Computed values

When KMnCl3 (space group P-1) is calculated with DD-RSH-CAM, the calculated largest spacing between adjacent energy levels near the Fermi level is 8.293 eV, the calculated energy of the lowest unoccupied state relative to the highest occupied state is 8.293 eV and the largest local spin magnetic moment μ_spin is 4.590 μ_B. Experiment gives KMnCl3 (β, Pnma) an ordered moment of 3.78 μB (for Mn, spiral magnetic structure).
When Ptᵢ× in intermetallic La₃Pt₂NiZn₃ (space group P-62m) (27-site supercell) is calculated with HSE06, the density of electronic states g(E) within roughly 0.4 eV on either side of the Fermi level is 0.509 states/eV per atom.
We ran mTASK on Cd_Zn in strontium zinc chloride SrZnCl₄ (space group C2/c) (substituted fraction x = 1/4) and found that its calculated largest spacing between adjacent energy levels near the Fermi level is 6.699 eV and its calculated energy of the lowest unoccupied state relative to the highest occupied state is 6.699 eV.
We ran optB88-vdW on Va_In× in intermetallic Ag₄CuIn (space group P3m1) (vs. pure elements, 24 atoms/cell) (remark: doubtful: it includes the strain energy of another functional's geometry) and found that its formation enthalpy is -0.83 eV.
We ran SCAN on the (010) surface of Pb4SSe3 (space group C2/m) (6.4 Å film) (remark: doubtful: it includes the strain energy of another functional's geometry) and found that its surface energy per unit area is 0.54 J/m².
When Fe2CoNi (space group Pmmm) is calculated with HISS, the net spin moment is 2.20 μB/atom.
When the (0001) surface of MnFe3 (space group P63/mmc) (7.8 Å film) is calculated with HSE06 (remark: doubtful: it includes the strain energy of another functional's geometry), the surface energy per unit area is 1.84 J/m².
We ran PET-OMat-S (machine-learned potential) on the (110) surface of Ti4CoZn3 (space group P4/mmm) (4.3 Å film) and found that its surface energy per unit area is 1.59 J/m².